r2SCAN+rVV10 predicts that the reaction Si-CH3 + CH3OH → Si-OCH3 + CH4 of one molecule with one Si-CH3 bond in amorphous organosilicate dielectric (SiCOH) containing one -CH3 group per silicon atom (simulated as Si22C22O33H66) (at one 1.84 Å bond picked as typical, with the attacked Si bonded to 3 O and 1 C, and the leaving C to 3 H and 1 Si at angles of 110°, 111° and 113° to the bond) (remark: not checked against measurements; the glass is a bond-switching model) has a ΔE(free molecule + empty glass → pre-reaction complex) of -0.25 eV. PBE0-D3(BJ) on r2SCAN+rVV10 geometries predicts that the reaction Ge-Ge + H2S → Ge-SH + H-Ge of one molecule with one Ge-Ge bond in GeSe with an amorphous structure (at one 2.59 Å bond picked for a low transition state, with the attacked Ge bonded to 3 Se and 1 Ge, and the leaving Ge to 2 Se and 2 Ge at angles of 95°, 100° and 168° to the bond) (remark: not checked against measurements; a learned potential made the glass) has a ΔE(free molecule + empty glass → pre-reaction complex) of -0.05 eV.